Computed values

[DFT-PBEsol] BaNiPb2 [Cmcm, #63], under uniaxial strain of +0.5% in the [100] direction: density of states within about 0.2 eV of the Fermi level = 0.684 states/eV per atom, energy relative to the unstrained cell = 0.120 meV/atom, uniaxial stress, positive in tension = 0.271 GPa
[DFT-PBEsol] SrAg4 [I4/mmm, #139]: density of states within about 0.2 eV of the Fermi level = 0.371 states/eV per atom
[DFT-PBEsol] IrCoGe2Si2 [R-3m, #166]: density of states within about 0.2 eV of the Fermi level = 0.365 states/eV per atom
[DFT (LDA)] Hf2Pt6C [Fm-3m, #225]: density of states within about 0.2 eV of the Fermi level = 0.702 states/eV per atom
[MVS] SnCdS2 [P-3m1, #164], using the SnHgS2 cell parameters: density of states within about 0.2 eV of the Fermi level = 0.203 states/eV per atom, mean Fermi velocity = 4.655 10⁵ m/s
[DFT-r2SCAN] Cr2Fe5Ni [I4/mmm, #139] (remark: doubtful): density of states within about 0.2 eV of the Fermi level = 0.548 states/eV per atom, spin polarisation near the Fermi level = -86.30 %, largest spin moment on one atom = 3.119 μB
[optB86b-vdW] Zr3O [P6322, #182], +1% equibiaxial strain in (0001): density of states within about 0.2 eV of the Fermi level = 0.716 states/eV per atom
[DFT-PBEsol] BaAu2Pb2 [P21/m, #11]: density of states within about 0.2 eV of the Fermi level = 0.471 states/eV per atom
[DFT-r2SCAN] Ba4AsS3 [Pm-3m, #221]: density of states within about 0.2 eV of the Fermi level = 0.523 states/eV per atom, shear modulus (Hill average) = 21.00 GPa, Young's modulus (Hill average) = 53.87 GPa, elastic constant C11 = 81.84 GPa, elastic constant C12 = 21.00 GPa, elastic constant C44 = 16.33 GPa
[OFR2] W2Co3PtNi2 [Pmm2, #25]: density of states within about 0.2 eV of the Fermi level = 0.776 states/eV per atom
[DFT-HSE06] MgHfPtZn [P42/mmc, #131], +1.2% equibiaxial strain in (001): density of states within about 0.2 eV of the Fermi level = 0.303 states/eV per atom, energy relative to the unstrained cell = 3.125 meV/atom, mean in-plane stress, positive in tension = 2.604 GPa
[r2SCAN+SOC] Zr2W2N3 [C2/m, #12], under uniaxial strain of -1.6% in the [100] direction: density of states within about 0.2 eV of the Fermi level = 0.249 states/eV per atom
[r2SCAN+rVV10] CuPbS3 [P21/m, #11], using the CuGeS3 cell parameters (remark: doubtful: a control may not isolate what it is meant to, or may not be quite as described): density of states within about 0.2 eV of the Fermi level = 0.292 states/eV per atom
[optB88-vdW] Cu2HgSnS2Te2 [Fmm2, #42]: density of states within about 0.2 eV of the Fermi level = 0.098 states/eV per atom
[TPSS] MgPb2ZnTe4 [P3m1, #156], using the MgHg2ZnTe4 cell parameters: density of states within about 0.2 eV of the Fermi level = 0.046 states/eV per atom
[DFT-PBEsol] Ga2Al2BSb5 [R3m, #160]: density of states within about 0.2 eV of the Fermi level = 0.036 states/eV per atom